reaction Ru(chd)(CO)3* → Ru(chd)(CO)2* + CO* on Ru(0001) precovered with 1.3 chd per nm², 1.59 nm² cell, chd: 1,3-cyclohexadiene by r2SCAN+rVV10//rev-vdW-DF2 (remark: the same calculation in rev-vdW-DF2 missed its lab check on clean surfaces' barriers; the search may have missed a lower arrangement of the layer) => ETS − EIS, with the adsorbed reactant as initial state 0.56 eV, energy of the activated complex relative to the reactant in the gas phase -3.79 eV, transition-state destabilisation relative to the clean surface, both energies referenced to the gas (positive = less stable) 0.37 eV